Calculated properties

orthorhombic Sc₅Sb₄Te in Immm, orthorhombic, (010) surface plane, Sc₅Sb₄Te termination above Sc₅Sb₄Te; r²SCAN+rVV10; scalar surface stress ½ Tr f (positive if tensile): 1.4 N/m
Rb2Li14Pb3O14 in Immm, Li vacancy, site 16o at 0.23 0.34 0.13; r²SCAN with HSE06 band edges (remark: further charges may be stable); 0–0 transition energy for electron capture starting from charge state 0: 2.06 eV; lattice reorganization energy λ (e⁻ capture, initial q = 0): 1.08 eV; mean phonon energy E_ph for capture of an electron by the 0 charge state: 56 meV; lower bound on the Huang–Rhys factor S for electron capture in charge state 0: 19.1; classical ΔE_b for nonradiative electron capture at charge 0: 0.22 eV; PL peak position for radiative electron capture by the 0 charge state: 0.98 eV
titanium dioxide-II, point defect F_{O}; r²SCAN with HSE06 band edges (remark: further charges may be stable); ZPL (h⁺ capture at q = 0): 3.77 eV; relaxation energy E_rel (hole capture, initial charge 0): 0.68 eV; mean energy of the phonons coupled to hole capture by a centre of charge 0: 84 meV; lower bound on the HR factor for hole capture at charge 0: 8.1; classical NMP hole-capture barrier (initial charge state 0): 3.49 eV; luminescence peak if a centre of charge 0 captures a hole radiatively: 3.09 eV
Ag₀.₈₇₅Cu₀.₁₂₅GaSe₂ in I4̄2d, tetragonal, random solid solution; HSE06; calculated VBM–CBM gap: 1.36 eV